DFT results

rev-vdW-DF2 predicts that the band of the rock of CH3 bonded to N (the 2nd highest in wavenumber of 4 such; one mode per cell) at the reacting site after the step SiMe3(NMe2) → SiMe3* + NMe2* on Mo(110) (clean) (computational cell 1.1 nm² in area) (remark: not checked against measurements; the product may have lower forms) has an infrared intensity (per cell, field normal to the surface) of 0.0 km/mol.

r2SCAN+rVV10 gives the band of the O-C stretch of CH3 bonded to O (mixed with the Si-O stretch of O bonded to C and Si; 3 modes per cell) at the reacting site after the step O-H* + Si(nPr)(OMe)3 → O-Si(OMe)3* + C3H8 on amorphous SiO2 with 4.1 OH per nm² (1.5 nm² cell) (remark: not checked against measurements; one small patch, and a learned potential made the glass; the product may have lower forms) an infrared intensity (per cell, field normal to the surface) of 210 km/mol.

GGA-PBEsol gives the band of the N-H stretch of hydrogen-bonded NH bonded to two Si (the higher in wavenumber of 2 such; one mode per cell) at the reacting site after the step N-H* + SiCl4 → N-SiCl3* + HCl on β-Si3N4(0001) with 6.0 NH2/nm² and 6.0 NH/nm² (computational cell 1.5 nm² in area) (remark: not checked against measurements; the product may have lower forms) an infrared intensity (per cell, field normal to the surface) of 26 km/mol.

GGA-PBEsol gives the band of the bend of OH bonded to In and Zn (the lower in wavenumber of 2 such; one mode per cell) at the reacting site before the step O-H* + O-SiH2(NEt2)* → (O)2SiH2* + HNEt2 (earlier: SiH2(NEt2)2 binds at O-H and loses NEt2 as HNEt2) on a-InGaZnO4 with 6.9 surface OH sites per nm² (computational cell 1.2 nm² in area) (remark: not checked against measurements; one small patch, and a learned potential made the glass; less sure, as it couples to atoms that were held) an infrared intensity (per cell, field normal to the surface) of 13 km/mol.

GGA-PBEsol predicts that the band of the Si-H stretch of SiH bonded to three Si (mixed with the antisymmetric Ge-H stretch of GeH3 bonded to Si; one mode per cell) at the reacting site after the step GeH4(g) → GeH3* + H* (at an adatom and the nearest rest atom (bare Si and bare Si)) on bare Si(111)-2×2 with adatoms (computational cell 1.5 nm² in area) (remark: not checked against measurements; the product may have lower forms; rough, from few k-points) has an infrared intensity (per cell, summed over both in-plane directions) of 1.2 km/mol.

rev-vdW-DF2 gives the band of the O-H stretch of hydrogen-bonded OH bonded to Hf (one mode per cell) at the reacting site before the step O-H* + HfCl4 → O-HfCl3* + HCl on a-HfO2 with 6.7 surface OH sites per nm² (computational cell 1.2 nm² in area) (remark: not checked against measurements; one small patch, and a learned potential made the glass) an infrared intensity (per cell, field normal to the surface) of 36 km/mol.

GGA-PBEsol gives the band of the O-H stretch of hydrogen-bonded OH bonded to two Al (the higher in wavenumber of 2 such; one mode per cell) at the reacting site before the step O-SiMe3* + Al2Me6 → O-Al2Me5* + SiMe4 (earlier: SiMe3(NMe2) binds at O-H and loses NMe2 as HNMe2) on surface-hydroxylated α-Al2O3(0001) with bridge-bonded OH at an areal density of 15.3 nm⁻² (computational cell 1.4 nm² in area) (remark: not checked against measurements) an infrared intensity (per cell, field normal to the surface) of 130 km/mol.